DFT results

N₄PmSmY₂ [P2/m, No. 10] / r²SCAN / electron effective mass at 9° from [101]: 0.19 m₀ / effective electron mass m*e (⊥ to that direction): 0.18 m₀
Bi₂Se₅Sn₂ [P3̄m1, No. 164] / r2SCAN+rVV10 / elastic stiffness constant C11: 87.0 GPa / elastic stiffness constant C12: 24.7 GPa / elastic stiffness constant C13: 25.0 GPa / elastic stiffness constant C33: 46.1 GPa / elastic stiffness constant C44: 26.2 GPa / elastic stiffness constant C14: -12.7 GPa
CN₃S₃Sc₈ [R3̄m, No. 166] / r²SCAN / D(EF): 0.38 per eV per atom
BrIPuSe₂ [P1̄, No. 2] / r2SCAN+rVV10 / I 5p-band center vs. VBM (occupied states): -1.77 eV / 4p-projected electron count per Br site in the occupied bands: 5.2 / Br 4p-band center vs. VBM (occupied states): -2.63 eV
Ba₂In₂Mg₂Sr [R3̄m, No. 166] / r²SCAN / B0: 16 GPa
Na3Y2ScTe6 [C2/m] / r2SCAN+rVV10 / effective mass of holes in the a direction: 0.35 m₀ / hole effective mass along [010]: 0.36 m₀ / hole effective mass perpendicular to the ab plane: 2.6 m₀
C₁₈H₈Ag₃N₃O₃ [C2/c, No. 15] / r2SCAN+rVV10 / 2p-projected electron count per N site in the occupied bands: 3.0 / N 2p-band center vs. VBM (occupied states): -5.00 eV / 1s-projected electron count per H site in the occupied bands: 0.7 / H 1s-band center vs. VBM (occupied states): -6.20 eV
Ga₃GeLa [Cmcm, No. 63] / r²SCAN / reflectivity at 450 nm: 61 % / reflectivity at 550 nm: 65 % / reflectivity at 633 nm: 68 % / reflectivity at 650 nm: 68 %